Computed values

reaction Mo((CH3)3CN)2(N(CH3)2)2* → Mo((CH3)3CN)(N(CH3)2)2* + (CH3)3CN* on Si-terminated Mo3Si(110) by rev-vdW-DF2 (remark: this method missed its lab check; the barrier may be far too high, as the path may not begin at the reactant's lowest pose) => forward activation barrier from the adsorbed reactant 1.26 eV, E$_{TS}$ relative to the gas-phase reactant -1.85 eV
gaseous MoMe5⁻, triplet, anion of: pentamethylmolybdenum by ωB97M-V//ωB97X-D3(BJ) (remark: the singlet is spin-contaminated, so the true gap is probably about twice this) => ΔE$_{elec}$(singlet − triplet) 0.42 eV
H$_2$SO$_4$ + Ta(O)(OH)$_2$(OTa(O)(OH)$_2$) → Ta(O)(OH)$_2$(OS(O)$_2$(OH)) + Ta(O)(OH)$_3$ (aqueous phase), non-ionized species at 1 mol·L⁻¹ in pure water, solvent not modeled explicitly by r2SCAN-D4/SMD//B3LYP-D4 (remark: checked against only a few measurements) => reaction Gibbs energy Δ$_r$G at 25 °C -9.9 kJ mol⁻¹
wet-etch step in which HF in water breaks the Si-Ge bond of the SiGe cluster model SiH$_2$(GeH$_3$)-GeH$_3$, associative attack at 1 molar etchant, with 3 more water molecules included explicitly by ωB97M-V/C-PCM//B3LYP-D4 (remark: this method missed its lab check; in ωB97M-V/SMD it lies below a neighboring minimum, so is no barrier from that side) => Gibbs free energy of the first transition state (Si-F bond formation and 2 H transfers) relative to the separated reactants at 25 °C 87.8 kJ mol⁻¹, free energy of the H-transfer transition state TS3 relative to the isolated reactants at 25 °C 94.8 kJ mol⁻¹
cubic diamond (carbon), complex formed by Si on a lattice site and H at an interstitial site, charge +1, C1 symmetry, local vibrational mode: the highest of 2, an asymmetric C-H-C stretch by PBEsol at r2SCAN's lattice (remark: rough, as the stretch pulls hard on its neighbours) => ω$_{harm}$ (96-site cell, 1 k-point) 2838 cm^-1
gaseous SnMe2F2, name: difluorodimethyltin by binary-encounter-Bethe (BEB) theory on Hartree-Fock orbitals with an ωB97M-V threshold (remark: not checked against measurements) => Maxwellian EII rate coefficient at kT_e = 2 eV 9e-17 m³/s, Maxwellian EII rate coefficient at kT_e = 3 eV 9.8e-16 m³/s, Maxwellian EII rate coefficient at kT_e = 5 eV 8.4e-15 m³/s, Maxwellian EII rate coefficient at kT_e = 10 eV 5.5e-14 m³/s
diamond cubic Si [Fd-3m], interstitial W, charge +1, spin 1/2, about C3v symmetry, nucleus: Si with 4 Si at 2.34 to 2.47 Å and 1 W at 2.44 Å, 2.44 Å from the atom with the most spin, mean of 3 alike by PBEsol on HSE06 geometries (remark: sensitive to the k-mesh) => site spin magnetisation (Voronoi-cell integration) 0.018 electrons
a-HfO$_2$ with a surface OH coverage of 6.7 per nm², tricarbonyl(trimethylenemethane)ruthenium adsorbed on a full inhibitor layer of bis(dimethylamino)dimethylsilane (bound by SiMe2(NMe2)2 + H* → SiC4H12N* + C2H7N; 1.7 per nm²), less one molecule per cell,, slab cell with a surface area of 1.19 nm² by HSE06-D3(BJ)//r2SCAN+rVV10 (remark: not checked against measurements; one patch of a glass that a learned potential made) => energy change on adsorption of the intact molecule (negative if bound) -1.06 eV
silicon nitride, nitrogen recoil atom, β-Si3N4 structure, on a threefold axis, bonded to 3 Si, 182-atom cell at 0 K, kicked along [-0.81 1 -0.19 -0.42], 18° from pointing at a bonded neighbour, on a line that passes 0.6 Å from the Si atom 1.6 Å ahead, one trajectory after a recoil of 32.6 eV by r2SCAN molecular dynamics => number of surviving N vacancies 1, number of surviving Si vacancies 0.00, final count of defect atoms (interstitials + shifted atoms + antisites) 2, number of atoms that replaced another atom of the same element 0.00, final PKA displacement 3.1 angstrom
the gas-phase dissociative ionization e⁻ + Si(CF3)F2 → Si(CF3)F⁺ + F + 2 e⁻ by PBE0-D3(BJ)//ωB97X-D3(BJ) (remark: not checked against measurements) => thermodynamic energy threshold E$_{thr}$ at 0 K 14.57 eV
clean Pt(111) surface, reaction Ru(dmbd)(CO)3 → C9H9O3Ru* + H* (by C-H scission; Ru(dmbd)(CO)3 = tricarbonyl(2,3-dimethylbutadiene)ruthenium), slab cell with a surface area of 1.07 nm² by r2SCAN+rVV10 (remark: its electronic state is in doubt) => Bader charge of the reacting C atom at the transition state -0.16 e, Bader charge of the reacting H atom at the transition state 0.06 e
NiSi [Pnma], H trapped at a vacancy of Ni, H next to 1 Ni and 1 Si, including the vacancy's formation, H taken from H2 gas, removed Ni referred to the pure element by PBEsol on rescaled r2SCAN geometries (remark: not checked against measurements) => dissolution energy neglecting zero-point vibrations 2.58 eV, ZPE-corrected solution energy (ZPE from r2SCAN) 2.63 eV